Si(100)-(2×1), with one H on each dimer atom, etch step (*O)(*Si)(*SiH)SiF + HF(g) → (*O)(*Si)SiF2 + *SiH2 (HF breaking the Si-Si dimer bond; O inserted in one of its back bonds), 1.18 nm² cell; transition-state theory on ωB97M-V//r2SCAN+rVV10 (remark: r2SCAN+rVV10 missed its lab check on barriers); log10 r (r in s⁻¹ per free site) from the gas phase at 1 Torr, 25 °C: -18.1; log10 r (r in s⁻¹ per free site) from the gas phase at 1 Torr, 250 °C: -9.0; log10 r (r in s⁻¹ per free site) from the gas phase at 1 Torr, 600 °C: -4.0; log10 k_ads→TS (s⁻¹) at 25 °C, adsorbed state as reactant: -14.2; log10 k_ads→TS (s⁻¹) at 250 °C, adsorbed state as reactant: -2.9; log10 k_ads→TS (s⁻¹) at 600 °C, adsorbed state as reactant: 3.2
otherwise H-passivated Ge(001)-2×1 surface, reaction SiHCl3(g) → SiHCl2* + Cl* (dissociative adsorption; SiHCl2 goes to the Ge atom and Cl to the Si atom) at the two atoms of one dimer (bare Ge and bare Si), surface supercell of 2.56 nm²; transition-state theory on rev-vdW-DF2//r2SCAN+rVV10 (remark: r2SCAN+rVV10 missed its lab check on barriers); log10 r (r in s⁻¹ per free site), from the gas phase at 1 Torr and 300 °C: 0.7; log10 r (r in s⁻¹ per free site), from the gas phase at 1 Torr and 400 °C: 0.8; log10 r (r in s⁻¹ per free site), from the gas phase at 1 Torr and 500 °C: 0.9; log10 k_ads→TS (k in s⁻¹) at 300 °C: 8.8; log10 k_ads→TS (k in s⁻¹) at 400 °C: 9.2; log10 k_ads→TS (k in s⁻¹) at 500 °C: 9.6
non-crystalline SiO2 with free OH at an areal density of 1.4 nm⁻², etch step (*O)3SiF + H2O(g) → (*O)2SiF(OH) + *OH (H2O breaking the Si-O back bond), 1.45 nm² slab cell, reaction at the Si with starting bonds of 1.58 Å to F and 1.62, 1.64 and 1.66 Å to O, of which the 1.66 Å one is cleaved; transition-state theory on HSE06-D3(BJ)//r2SCAN+rVV10 with a ωB97M-V cluster correction (remark: r2SCAN+rVV10 missed its lab check on barriers; a higher saddle may lie on the way; one patch of a glass that a learned potential made; one site of one small amorphous model; the surface is metastable, as it has a lower form); log₁₀ of the barrier-crossing rate (s⁻¹ per free site) from the gas phase at 250 °C and 1 Torr: 0.9; log₁₀ of the barrier-crossing rate (s⁻¹ per free site) from the gas phase at 600 °C and 1 Torr: 1.3; log10 of the elementary-step rate constant in s⁻¹ from the adsorbed state at T = 25 °C: -0.1; log10 of the elementary-step rate constant in s⁻¹ from the adsorbed state at T = 250 °C: 5.0; log10 of the elementary-step rate constant in s⁻¹ from the adsorbed state at T = 600 °C: 7.6
β-Si3N4(0001) terminated with 6.0 NH2 and 6.0 NH groups per nm², reaction N-HfCl3* + NH3 → N-HfCl2(NH2)* + HCl (co-reactant's ligand exchange; following N-H* + HfCl4 → N-HfCl3* + HCl; the grafted Hf is bonded to one N and three NH2 of the surface), surface supercell of 1.50 nm²; transition-state theory on r2SCAN+rVV10 (remark: this method missed its lab check on barriers; the products lie above the transition state); log10 r (r in s⁻¹ per free site), from the gas phase at 1 Torr and 100 °C: -10.7; log10 r (r in s⁻¹ per free site), from the gas phase at 1 Torr and 200 °C: -8.0; log10 r (r in s⁻¹ per free site), from the gas phase at 1 Torr and 300 °C: -6.2; log10 r (r in s⁻¹ per free site), from the gas phase at 1 Torr and 400 °C: -5.0; log10 k_ads→TS (k in s⁻¹) at 100 °C: -7.4; log10 k_ads→TS (k in s⁻¹) at 200 °C: -3.4